Simulation summary

Calculations on a rutile (110) TiO2/SnO2 SL (2/1 cation-layer stacking, stress-free P2/m structure, ideal rutile axes, a ≤ b, monodomain, clamped-cell response at 0 K) with GGA-PBEsol (remark: the same calculation in r2SCAN+rVV10 missed its lab check; the rutile cell can't hold a distortion that may lower it; undoped rutile TiO2 comes out much too soft) yield an average static dielectric constant of 141, an out-of-plane static dielectric constant of 36.1, an ε_a(0) of 29.2, an ε_b(0) of 27.5 and a c-axis static dielectric constant of 366.
Calculations on (Y, Nb) co-doped monoclinic HfO2 (P21/c) with 6.25% Y and 6.25% Nb on the cation sites (0 GPa, Hf28Y2Nb2O64 quasirandom supercell, single configuration) with r²SCAN yield a mean strain-clamped static permittivity, electronic plus ionic of 18.7, an ε_min^S (static, smallest principal value) of 15.2, an intermediate principal static κ at fixed strain of 19.6 and an ε_max^S (static, largest principal value) of 21.4.
Calculations on HfO2:Sc (12.5 cat%) in the monoclinic P21/c phase with compensating V_O on 3.12% of sites (0 GPa, Hf28Sc4O62 quasirandom supercell, single configuration) with HSE yield a mean strain-clamped static permittivity, electronic plus ionic of 16.6, an ε_min^S (static, smallest principal value) of 14.4, an intermediate principal static κ at fixed strain of 17.3 and an ε_max^S (static, largest principal value) of 18.1.
With LDA, we obtain for polar orthorhombic (Pca21) HfO2 with Sr on 6.25% of the cation sites and compensating vacancies on 3.12% of the O sites ((111) film at +2% biaxial strain, one quasi-random Hf30Sr2O62 cell) (remark: not checked against measurements; the polar phase is strongly distorted) a mean strain-clamped static permittivity, electronic plus ionic of 26.2, an ε_⊥ (static, normal to the film plane, fixed strain) of 25.1, an average high-frequency dielectric constant ε_∞ of 5.02, a static dielectric constant along the long a axis at fixed strain of 21.4, a static relative permittivity ε_r along the b axis at constant strain of 26.1 and an ε_cc(0) at fixed strain, c being the polar axis of 31.1.
Calculations on rutile TiO2 with 1 Be for Ti and 2 interstitial H in 8 formula units (lowest arrangement found, stress-free, space group P1, the ideal rutile cell's axes a ≤ b, single domain at 0 K and fixed strain) with LDA (remark: the same calculation in r2SCAN+rVV10 missed its lab check; the rutile cell is partly reconstructed; the cell is polar, so this may be a frozen ferroelectric's response; undoped rutile TiO2 comes out much too soft) yield an average static dielectric constant of 56.0, an ε_a(0) of 48.5, an ε_b(0) of 65.2 and a c-axis static dielectric constant of 54.2.
Calculations on monoclinic (P21/c) HfO2 (clamped to the polar phase's (011) plane at +1% biaxial strain, in its own lowest orientation) with GGA-PBEsol (remark: not checked against measurements) yield a mean strain-clamped static permittivity, electronic plus ionic of 19.9, a static permittivity normal to the film (at fixed strain, with its long axis in the film's plane and its twofold axis at about 45° to the film's normal) of 22.0, an average high-frequency dielectric constant ε_∞ of 5.02, an ε_min^S (static, smallest principal value) of 14.8, an intermediate principal static κ at fixed strain of 21.9 and an ε_max^S (static, largest principal value) of 22.8.
Calculations on polar orthorhombic Hf0.5Zr0.5O2 (space group Pca2_1) with 12.5% of the cations replaced by Lu and 12.5% by Ta (0 GPa, Hf12Zr12Lu4Ta4O64 quasirandom supercell, single configuration) with HSE yield a mean strain-clamped static permittivity, electronic plus ionic of 23.5, a static dielectric constant along the long a axis at fixed strain of 20.4, a static relative permittivity ε_r along the b axis at constant strain of 25.8 and an ε_cc(0) at fixed strain, c being the polar axis of 24.4.
Calculations on orthorhombic Pca2_1 Hf0.5Zr0.5O2:La (6.25% of cation sites) with compensating vacancies on 1.56% and additional uncompensated vacancies on 1.56% of the O sites (0 GPa, Hf15Zr15La2O62 quasirandom supercell, single configuration) with GGA-PBEsol (remark: not checked against measurements; the gap is narrow, which makes responses unsure) yield a mean strain-clamped static permittivity, electronic plus ionic of 27.0, an average high-frequency dielectric constant ε_∞ of 6.46, a static dielectric constant along the long a axis at fixed strain of 23.5, a static relative permittivity ε_r along the b axis at constant strain of 29.8 and an ε_cc(0) at fixed strain, c being the polar axis of 27.8.
Calculations on polar orthorhombic (Pca21) Hf0.5Zr0.5O2 with Ba on 6.25% of the cation sites and compensating vacancies on 3.12% of the O sites ((001) film at +2% biaxial strain, one quasi-random Hf15Zr15Ba2O62 cell) with r2SCAN+rVV10 (remark: not checked against measurements) yield a mean strain-clamped static permittivity, electronic plus ionic of 26.4, an ε_⊥ (static, normal to the film plane, fixed strain) of 28.3, an average high-frequency dielectric constant ε_∞ of 4.81, a static dielectric constant along the long a axis at fixed strain of 23.3, a static relative permittivity ε_r along the b axis at constant strain of 27.6 and an ε_cc(0) at fixed strain, c being the polar axis of 28.3.
With LDA, we obtain for the 16-formula-unit anatase TiO2 cell containing 2 Ga_Ti and 1 oxygen vacancy (V_O) (lowest-energy configuration found, relaxed to zero stress, space group P2/m, parent anatase axes with a ≤ b, single domain at 0 K and constant strain) (remark: the same calculation in r2SCAN+rVV10 missed its lab check; its symmetry isn't settled) an average static dielectric constant of 34.4, an ε_a(0) of 35.9, an ε_b(0) of 45.0 and a c-axis static dielectric constant of 22.4.
With LDA, we obtain for monoclinic (P21/c) Hf0.5Zr0.5O2 with Mo on 12.5% of the cation sites and compensating vacancies on 6.25% of the cation sites (stress-free, one quasi-random Zr14Hf12Mo4O64 cell) a mean strain-clamped static permittivity, electronic plus ionic of 20.3, an ε_min^S (static, smallest principal value) of 16.7, an intermediate principal static κ at fixed strain of 22.0 and an ε_max^S (static, largest principal value) of 22.4.
Calculations on Hf0.5Zr0.5O2 (polar orthorhombic Pca2₁) doped with Be on 6.25% of the cation sublattice and charge-balanced by vacancies on 3.12% of O sites (0 GPa, Hf15Zr15Be2O62 quasirandom supercell, single configuration) with HSE yield a mean strain-clamped static permittivity, electronic plus ionic of 22.9, a static dielectric constant along the long a axis at fixed strain of 19.4, a static relative permittivity ε_r along the b axis at constant strain of 23.7 and an ε_cc(0) at fixed strain, c being the polar axis of 25.7.
Calculations on ZrO2 in the monoclinic P21/c phase with cation-site fractions of 6.25% Gd and 3.12% Ce and a compensating O-site vacancy fraction of 1.56% (0 GPa, Zr29Gd2CeO63 quasirandom supercell, single configuration) with LDA yield a mean strain-clamped static permittivity, electronic plus ionic of 20.1, an ε_min^S (static, smallest principal value) of 16.9, an intermediate principal static κ at fixed strain of 20.9 and an ε_max^S (static, largest principal value) of 22.5.
With GGA-PBEsol, we obtain for ZrO2:Lu (6.25 cat%) in the monoclinic P21/c phase with compensating V_O on 1.56% of sites (0% biaxial strain relative to the polar phase's (001) plane, lowest-energy orientation for this phase, one Zr30Lu2O63 SQS cell) (remark: not checked against measurements) a mean strain-clamped static permittivity, electronic plus ionic of 20.2, a static permittivity normal to the film at fixed strain, with its long axis along the film's normal and its twofold axis in the film's plane of 16.9, an average high-frequency dielectric constant ε_∞ of 5.24, an ε_min^S (static, smallest principal value) of 16.7, an intermediate principal static κ at fixed strain of 21.6 and an ε_max^S (static, largest principal value) of 22.3.
Calculations on polar orthorhombic HfO2 (space group Pca2_1) with 6.25% of the cations replaced by Al and 6.25% by Ta ((001) film, in-plane biaxial strain -2%, a single quasi-random Hf28Al2Ta2O64 configuration) with r²SCAN (remark: not checked against measurements) yield a mean strain-clamped static permittivity, electronic plus ionic of 20.5, an ε_⊥ (static, normal to the film plane, fixed strain) of 22.0, an average high-frequency dielectric constant ε_∞ of 4.72, a static dielectric constant along the long a axis at fixed strain of 18.1, a static relative permittivity ε_r along the b axis at constant strain of 21.5 and an ε_cc(0) at fixed strain, c being the polar axis of 22.0.
With r²SCAN, we obtain for HfO2 (polar orthorhombic Pca2₁) doped with Ba on 3.12% of the cation sublattice and charge-balanced by vacancies on 1.56% of O sites (0 GPa, Hf31BaO63 quasirandom supercell, single configuration) a mean strain-clamped static permittivity, electronic plus ionic of 22.0, a static dielectric constant along the long a axis at fixed strain of 19.8, a static relative permittivity ε_r along the b axis at constant strain of 23.3 and an ε_cc(0) at fixed strain, c being the polar axis of 23.0.